DFT results

We ran r2SCAN+rVV10 shifted to the HSE06 gap on Hg3PuTe2F6 (C2/m, #12) and found that its calculated absorption onset relative to the band gap is 0.40 eV, its optical absorption edge at 10 μm⁻¹ (direct transitions only) is 3.45 eV, its 589 nm absorption coefficient due to k-conserving transitions is 0.00 per μm and its maximum theoretical PV efficiency for a 0.5-micrometer-thick absorber (direct absorption only) is 7.7 %.
When Ge3Si13 (P1, #1) is calculated with r2SCAN shifted to the HSE06 gap, the calculated absorption onset relative to the band gap is 1.53 eV, the optical absorption edge at 10 μm⁻¹ (direct transitions only) is 3.07 eV, the 589 nm absorption coefficient due to k-conserving transitions is 0.22 per μm and the maximum theoretical PV efficiency for a 0.5-micrometer-thick absorber (direct absorption only) is 6.0 %.